Computed values

ωB97M-V without VV10//ωB97X-D3(BJ) run on gaseous WH2Cl4, name: tetrachlorodihydridotungsten finished: net dipole moment = 0.14 D
PBE0-D3(BJ) run on gaseous LaCp2Et finished: permanent electric dipole moment = 0.57 D, highest occupied molecular orbital (HOMO) energy = -5.51 eV, computed HOMO-LUMO separation = 4.32 eV, zero-point correction = 599.9 kJ/mol, S°_298 = 521 J/(mol K), harmonic frequency of the mode with the highest IR intensity = 783 cm^-1
ωB97M-V without VV10//ωB97X-D3(BJ) run on gaseous Mo(PF3), name: (trifluorophosphine)molybdenum (remark: a ground state's spin is unsure) finished: net dipole moment = 4.93 D
ωB97M-V without VV10//ωB97X-D3(BJ) run on gaseous TaHCl4, name: tetrachlorohydridotantalum finished: net dipole moment = 0.41 D
PBE0-D3(BJ) run on gaseous Cu(OiPr) finished: permanent electric dipole moment = 3.11 D, highest occupied molecular orbital (HOMO) energy = -6.37 eV, computed HOMO-LUMO separation = 3.84 eV, zero-point correction = 254.4 kJ/mol, S°_298 = 339 J/(mol K), harmonic frequency of the mode with the highest IR intensity = 1197 cm^-1
ωB97M-V without VV10//ωB97X-D3(BJ) run on gaseous SiFBr2I, name: dibromofluoroiodosilane finished: net dipole moment = 0.83 D
ωB97M-V without VV10//ωB97X-D3(BJ) run on gaseous NbI2, name: niobium diiodide finished: net dipole moment = 0.53 D
PBE0-D3(BJ) run on gaseous AlH2(N(CH3)2) finished: molecular dipole = 0.97 D, highest occupied molecular orbital energy = -6.48 eV, computed HOMO/LUMO gap, ΔE(H-L) = 5.61 eV, vibrational zero-point energy = 251.5 kJ/mol, absolute entropy at 298 K and standard pressure = 313 J/(mol K)
scalar-relativistic r2SCAN run on pair of neutral S and Hg atoms in vacuum, most stable electronic state found, plus sign indicates excess positive charge on the Hg side finished: electric dipole moment μ(r = 2.2 Å) = 4.42 D, electric dipole moment μ(r = 2.4 Å) = 1.40 D
scalar-relativistic r2SCAN run on pair of neutral H and Ge atoms in vacuum, most stable electronic state found, plus sign indicates excess positive charge on the Ge side finished: electric dipole moment μ(r = 0.05 Å) = -0.06 D, electric dipole moment μ(r = 0.07 Å) = -0.05 D, electric dipole moment μ(r = 0.1 Å) = -0.02 D, electric dipole moment μ(r = 0.125 Å) = 0.02 D, electric dipole moment μ(r = 0.15 Å) = 0.04 D, electric dipole moment μ(r = 0.2 Å) = 0.05 D
PBE0-D3(BJ) run on gaseous Si(tBu)(OMe)3 finished: permanent electric dipole moment = 1.63 D, highest occupied molecular orbital (HOMO) energy = -7.54 eV, computed HOMO-LUMO separation = 7.32 eV, zero-point correction = 657.7 kJ/mol, S°_298 = 535 J/(mol K), harmonic frequency of the mode with the highest IR intensity = 1218 cm^-1
PBE0-D3(BJ) run on gaseous [Mo(NH2)4]2 finished: permanent electric dipole moment = 0.62 D, highest occupied molecular orbital (HOMO) energy = -4.90 eV, computed HOMO-LUMO separation = 3.59 eV, zero-point correction = 559.0 kJ/mol, S°_298 = 508 J/(mol K), harmonic frequency of the mode with the highest IR intensity = 641 cm^-1
ωB97M-V without VV10//ωB97X-D3(BJ) run on gaseous GeH, name: germylidyne radical finished: net dipole moment = 0.26 D
PBE0-D3(BJ) run on gaseous SiEt4 finished: permanent electric dipole moment = 0.00 D, highest occupied molecular orbital (HOMO) energy = -7.64 eV, computed HOMO-LUMO separation = 7.41 eV, zero-point correction = 690.2 kJ/mol, S°_298 = 475 J/(mol K), harmonic frequency of the mode with the highest IR intensity = 3108 cm^-1
PBE0-D3(BJ) run on gaseous TaI3 finished: permanent electric dipole moment = 1.05 D, highest occupied molecular orbital (HOMO) energy = -5.64 eV, computed HOMO-LUMO separation = 2.37 eV, zero-point correction = 4.2 kJ/mol, S°_298 = 410 J/(mol K), harmonic frequency of the mode with the highest IR intensity = 199 cm^-1
scalar-relativistic r2SCAN run on pair of neutral Mg and Pb atoms in vacuum, most stable electronic state found, plus sign indicates excess positive charge on the Pb side finished: electric dipole moment μ(r = 0.25 Å) = -4.58 D, electric dipole moment μ(r = 0.3 Å) = -4.09 D, electric dipole moment μ(r = 0.35 Å) = -1.91 D, electric dipole moment μ(r = 0.4 Å) = -0.61 D, electric dipole moment μ(r = 0.45 Å) = 0.51 D, electric dipole moment μ(r = 0.5 Å) = 1.55 D